Computed values

- ordered Mg0.5Zn0.5Se (P-4m2, #115), In substitutional on Zn, an ordered alloy, with the pure elements as reservoirs: r2SCAN+rVV10 with HSE06 band edges (remark: not checked against measurements) defect formation energy at mid-gap 0.25 eV, stable charge state q at midgap EF 1 e
- solution-phase oxidation by ClO⁻ of the Si–Si linkage in Si(SiH3)2F–SiH3 (a cluster mimicking silicon, with water as solvent), 3 further explicit waters, etchant at 1 mol/L, multistep oxidation: LC-ωPBE-D3(BJ)/SMD//B3LYP-D4 (remark: this method missed its lab check; rough, as its top isn't a saddle; only the oxidant's O transfer was searched, and its Cl transfer may be much faster) Δ‡G at 25 °C (greatest increase from the reactants or any preceding local minimum) 57.5 kJ/mol, log10 of the Eyring rate constant per bond (s⁻¹) at 25 °C and 1 M etchant 2.7
- a-InGaZnO (In:Ga:Zn = 2:3:1), O atom (bonded to 1 In and 2 Ga at 1.86 to 2.24 Å), defect-free, quenched sample 3: r2SCAN (remark: such values missed their lab check; a learned potential made the glass) C_Q (e²qQ/h) of ¹⁷O 4.96 MHz, asymmetry parameter η of the electric field gradient tensor 0.63
- bare wurtzite ZnO(10-10), Cl atom (bonded to 2 Zn of the surface; Cl-surface Zn 2.25 to 2.47 Å) of the adsorbed product of the step TiCl3* → TiCl2* + Cl* (earlier: TiCl4 dissociates at its bond to Cl), coverage 0.75 per nm²: HSE06 ΔSCF on r2SCAN+rVV10 geometries (remark: its lab check passed, but had no case like this; the product may have lower forms) Cl 2p3/2 core ionization energy (relative to the vacuum level of the surface with no adsorbate, calibrated using one experimental peak) 204.56 eV
- MoCp2Cl2 adsorbed on Mo(110) precovered with 11.4 H per nm², 1.75 nm² cell: rev-vdW-DF2 (remark: this method missed its lab check on clean surfaces; an adsorbed state may be short-lived) adsorption energy (negative values indicate binding) -2.32 eV
- reaction SiCH3* + H* → CH4* + Si* on Sc/Si-terminated ScSi(010) (axes c < a < b): harmonic transition-state theory on rev-vdW-DF2 (remark: this method missed its lab check on barriers; only an estimate, as no saddle converged) log10 of the forward rate coefficient in s⁻¹ per surface site at 200 °C, for unit coverages of the reactants 2.0, log10 of the forward rate coefficient in s⁻¹ per surface site at 300 °C, for unit coverages of the reactants 4.0, log10 of the forward rate coefficient in s⁻¹ per surface site at 400 °C, for unit coverages of the reactants 5.4, log10 of the reverse rate constant in s⁻¹ at 300 °C, per site at unit coverages 0.1
- alpha-quartz germanium dioxide (P3_121, #152), complex formed by a Hf substitutional on Ge and an Al substitutional on Ge, charge 0, spin 1/2, about C1 symmetry, nucleus: O with 1 Al at 1.81 Å and 1 Hf at 2.03 Å, with the most spin: r2SCAN on HSE06 geometries (remark: HSE06, which gave the structure, may spread the hole too far; in a test radical the isotropic part was over 25% off the all-electron value) ¹⁷O A_iso -73.5 MHz, anisotropic part b of the ¹⁷O hyperfine interaction (A∥ = a_iso + 2b) -93.4 MHz
- tetragonal rutile tin dioxide, Mg interstitial, charge +2: HSE06 on-site force constant of Mg along the softest direction 5.2 eV/Å², Mg self-force constant in the principal direction of intermediate stiffness 13.1 eV/Å², on-site force constant of Mg along the stiffest direction 32.4 eV/Å²
- the aqueous equilibrium [Ce(H2O)8]³⁺ + C4H5NO4²⁻ ⇌ [Ce(C4H5NO4)(H2O)6]⁺ + 2 H2O, ligand, in any protonation state: iminodiacetate: ωB97M-V/SMD//B3LYP-D4 with no outer waters (remark: this method missed its lab check; the method's mean absolute error on like measurements is 9.3 log units; a structure keeps a stray imaginary mode) log stability constant (log₁₀ K) at 25 °C 17.0, standard Gibbs energy of reaction (ΔrG°) at 25 °C -96.8 kJ/mol
- CuCl(110) slab, ligand transfer Cl* + Hhfac → hfac* + HCl, which hands hfac to a top Cu atom (originally bonded to 3 Cl), 1.60 nm² cell: ωB97M-V//r2SCAN+rVV10 (remark: not checked against measurements; the whole slab distorted, so it may not be the real surface) energy change of reaction at infinite separation of reactants and products, using the lowest-energy form of the surface found 0.78 eV
- W substituting for one Ti atom 4.5 Å beneath the Si-terminated (021) surface of C49-TiSi2, axes a < c < b: BEEF-vdW on rescaled rev-vdW-DF2 geometries (remark: the same calculation in rev-vdW-DF2 missed its lab check on pure metals; the real surface would probably be partly covered by its own adatoms) formation energy of substitutional W on the Ti site (referenced to the elemental solids) 1.47 eV
- indium nitride (InN), Mn substitutional on In: HSE06 d_min(Mn–N), q = +2 1.82 Å, off-center displacement of Mn (charge state +2) 0.01 Å, d_min(Mn–N), q = +1 1.90 Å, off-center displacement of Mn (charge state +1) 0.01 Å, d_min(Mn–N), q = 0 1.97 Å, off-center displacement of Mn (charge state 0) 0.03 Å
- SiO2 layer on the (1-100) surface of GaN, N vacancy with added 2 H (charge +1; 0.3 Å into the amorphous SiO2 from the interface; nearest its centre are H at 1.5 Å, O at 1.5 Å and H at 2.1 Å) in a stack: PBEsol on HSE06 geometries (remark: atoms' shifts narrowly missed their lab check; one small model of the interface; atoms move off their sites; a lower structure may be missing) defect-induced initial-state O 1s core-level shift for one atom 3.6 Å from the defect center 0.48 eV, defect-induced initial-state O 1s core-level shift for one atom 3.8 Å from the defect center 1.36 eV, defect-induced initial-state N 1s core-level shift for one atom 3.9 Å from the defect center 0.76 eV, defect-induced initial-state Ga 2p core-level shift for one atom 3.9 Å from the defect center 1.55 eV, defect-induced initial-state O 1s core-level shift for one atom 4.7 Å from the defect center 0.53 eV, defect-induced initial-state N 1s core-level shift for one atom 4.7 Å from the defect center 0.19 eV
- amorphous In-Ga-Zn oxide (In:Ga:Zn = 3:2:1), In atom (bonded to 5 O; to 6 O without the defect; 3.44 Å from the defect) at an O vacancy holding one H (charge -1; as H on metal; the missing O was bonded to 2 In and 2 Ga; nearest metals Ga at 1.7 Å, Ga at 1.9 Å, In at 2.9 Å, In at 3.4 Å and In at 3.4 Å): r2SCAN (remark: such values missed their lab check, which had only other elements; a learned potential made the glass; it may ionize in a larger cell; metals trap two of the electrons, and in HSE06 such forms are almost never as stable as charge +1; includes a lasting rearrangement of the glass; the sign means little, as η is near 1) ¹¹⁵In NQCC (C_Q) -284 MHz, asymmetry parameter η of the electric field gradient tensor 0.93
- (0001)-oriented AlN with three-quarters of a monolayer of fluorine atoms, referenced to the topmost aluminum layer, surface Al atom (bonded to 3 N and F; 1.8 Å below the adsorbate-free surface's top heavy atom; one of 2 alike) beside intact adsorbed EtOH, coverage 1.00 per nm²: PBEsol ΔSCF on r2SCAN+rVV10 geometries (remark: its lab check passed, but had no case like this; the slab has an unscreened polarization field; the slab's own field lowers the top's lines by roughly 0.55 eV against the substrate's; a bond of the surface opens) XPS chemical shift of Al 2p3/2 from the substrate component 0.94 eV
- MgAl2O4 spinel (Fd-3m), interstitial Pt, with the pure elements as reservoirs: HSE06 (remark: a lower state may be missing; the guest may have taken a host atom's site; a hybrid suits this metal reservoir poorly; not checked against measurements) charge-state +4 formation energy (EF at the VB maximum) -2.96 eV, charge-state -2 formation energy (EF at the VB maximum) 19.55 eV
- a shorted capacitor of wurtzite Al0.75Y0.25N (0001) between Hf(0001) electrodes, 8 cation planes thick, ordered alloy with zigzag chains of the rarer cation, hcp Hf strained to fit the film, single domain: TASK on r2SCAN+rVV10 geometries (remark: not checked against measurements; the electrode is strained by up to 5.0%; an interface reacted) out-of-plane E-field in the film (negative if depolarizing) 2.9 MV/cm
- C_Ga centre near the interface of Al2O3-capped GaN(0001), 5.9 Å into the GaN from interface 1, the Ga face, (0001), of GaN against Al2O3: r2SCAN (remark: one site in one model; one charge is only metastable; the same calculation in HSE06 missed its lab check) thermodynamic charge-state transition energy (+2/+1) from the valence band top of GaN -0.24 eV, thermodynamic charge-state transition energy (+1/0) from the valence band top of GaN 2.56 eV, thermodynamic charge-state transition energy (0/-1) from the valence band top of GaN 2.99 eV
- a-InGaZnO (In:Ga:Zn = 4:1:1), In atom (bonded to 6 O; to 5 O without the defect; 3.29 Å from the defect) at an O vacancy (charge +2; the missing O was bonded to 2 In and 1 Zn; nearest metals Zn at 1.9 Å, In at 1.9 Å, In at 2.3 Å, In at 3.1 Å and In at 3.2 Å): r2SCAN (remark: not checked against measurements; a learned potential made the glass; without the cell's charged background, about 0.2 eV higher per unit of positive charge; with the core hole its sign may differ) initial-state In 1s core-level binding energy shift relative to the In average in the defect-free film 0.50 eV, initial-state chemical shift of the In 1s XPS binding energy from the same atom's defect-free value 0.05 eV
- amorphous In-Zn mixed oxide with a molar In-to-Zn ratio of 1:3, O atom (bonded to 2 In and 2 Zn; to 1 In and 3 Zn without the defect; 2.99 Å from the defect) at interstitial H (charge +1; as a hydroxyl; nearest metals Zn at 2.3 Å, Zn at 2.5 Å, In at 2.6 Å, In at 2.9 Å and Zn at 2.9 Å): HSE06 on r2SCAN geometries (remark: such values missed their lab check; a learned potential made the glass; includes a lasting rearrangement of the glass) C_Q (e²qQ/h) of ¹⁷O -1.67 MHz
- boron nitride (BN) (F-43m, #216), complex formed by a N-site vacancy and a Be substitutional on B, charge +1, spin 1/2, about C3v symmetry, nucleus: B with 4 N at 1.55 to 1.57 Å, 2.57 Å from the atom with the most spin, mean of 3 alike, the higher in isotropic coupling's size of 2 such: HSE06 (remark: the sign means little, as η is near 1) nuclear quadrupole coupling constant of ¹¹B 0.27 MHz, ηQ 1
- freestanding (010)-oriented Hf0.5Zr0.5O2 thin film 6 cation layers thick, cut from the ferroelectric orthorhombic Pca2_1 phase, polar axis c, Hf and Zr in alternate planes, 2×1 cell, bare, doped with 2 Y for Hf and 1 O vacancy per 53 Å² cell, dopants in the outermost cation layer: r2SCAN+rVV10 (remark: not checked against measurements) mean doping-induced bond-vector change in cation layer 1 from the dopant-side face 0.67 Å, mean doping-induced bond-vector change in cation layer 2 from the dopant-side face 0.29 Å, mean doping-induced bond-vector change in cation layer 3 from the dopant-side face 0.11 Å, mean doping-induced bond-vector change in cation layer 4 from the dopant-side face 0.02 Å, mean doping-induced bond-vector change in cation layer 5 from the dopant-side face 0.01 Å, mean doping-induced bond-vector change in cation layer 6 from the dopant-side face 0.00 Å
- zircon (ZrSiO4), complex formed by an Y substitutional on Zr and a F substitutional on O, charge +1, spin 1/2, about C1 symmetry, nucleus: Si with 4 O at 1.60 to 1.67 Å, 1.67 Å from the atom with the most spin: r2SCAN on HSE06 geometries net unpaired spin inside the atomic Voronoi polyhedron -0.010 electrons
- tetragonal P4mm PbZr0.5Ti0.5O3(001) ferroelectric capacitor with Ni(001) electrodes under short-circuit boundary conditions, 17 cation planes thick, ending in (Zr,Ti)O2, ordered alloy, fcc Ni strained to fit the film, abrupt single-domain model, planes counted from the interface that the polarization points away from: r2SCAN+rVV10 (remark: not checked against measurements) g(EF) for cation layer 13 0.00090 per eV per cation, g(EF) for cation layer 14 0.0047 per eV per cation, g(EF) for cation layer 15 0.13 per eV per cation, g(EF) for cation layer 16 0.025 per eV per cation, g(EF) for cation layer 17 0.17 per eV per cation